* CHCC adsorbed on Si-terminated CoSi2(111) precovered with 16.1 Si per nm², 1.12 nm² cell: optB88-vdW//rev-vdW-DF2 (remark: the same calculation in rev-vdW-DF2 missed its lab check on clean surfaces) formation energy referenced to gas-phase CH₄ and H₂ 5.71 eV, ΔΔE_ads vs. clean surface (positive = weaker binding) 0.55 eV
* N_O in amorphous In-Ga-Zn-O (In:Ga:Zn = 5:1:6), mean across sites, E_F at CBM, reservoirs ½N₂ and ½O₂: HSE06 hybrid DFT (remark: a learned potential made the glass; not checked against measurements, and a related check on crystals missed) E_form, charge state +1 5.15 eV, E_form, charge state -1 4.17 eV
* amorphous InGaZnO₄ (quenching rate = 270 K/ps) with one O atom replaced by N, O site originally coordinated by two Ga (1.83, 1.99 Å) and two In (2.21, 2.45 Å), Fermi level at the CBM, relative to ½N₂ and ½O₂: HISS (remark: a learned potential made the glass; not checked against measurements, and a related check on crystals missed; a single hole may be bound too weakly; one site in one model; may include the glass's own relaxation) E_form, charge state 0 4.90 eV
* single Cl-for-O substitution in amorphous-phase Ga₂O₃, O site, host d(O–Ga) = 1.86, 1.94, 2.05, 2.08 Å, E_F = E_CBM, μ = ½E(Cl₂) and ½E(O₂): HSE06 (relaxed in HSE06) (remark: a learned potential made the glass; not checked against measurements; one site in one model; includes a lasting rearrangement of the glass; a lower form of another sort isn't counted) E_form, charge state +1 3.22 eV
* N_O in amorphous In-Ga-Zn-O (In:Ga:Zn = 10:1:1), at an O site with original bond lengths of 1.84 and 1.86 Å (Ga–O) and 1.94 Å (Zn–O), E_F at the CBM, relative to ½N₂ and ½O₂: HISS (remark: a learned potential made the glass; not checked against measurements, and a related check on crystals missed; a single hole may be bound too weakly; one site in one model; includes a lasting rearrangement of the glass) E_form, charge state 0 4.25 eV
* Cl_O in amorphous In-Ga-Zn-O (In:Ga:Zn = 2:2:1), Fermi level at the conduction band edge, reference states ½Cl₂ and ½O₂, oxygen site with original nearest neighbors Ga (1.86 Å) and In (2.09, 2.23 Å): r2SCAN meta-GGA (remark: a learned potential made the glass; not checked against measurements; one site in one model) E_form, charge state +1 0.75 eV
* CFC(O)O on the (111) surface of copper: rev-vdW-DF2 (remark: this method missed its lab check) formation energy relative to H₂O(g), CH₄(g), HF(g) and H₂(g) 5.22 eV
* N_O in amorphous In-Ga-Zn-O (In:Ga:Zn = 1:4:1), at an O site with original Ga–O bond lengths of 1.83, 1.92 and 2.15 Å, E_F at the CBM, referenced to ½N₂ and ½O₂: HISS (remark: a learned potential made the glass; not checked against measurements, and a related check on crystals missed; one site in one model) E_form, charge state -1 3.18 eV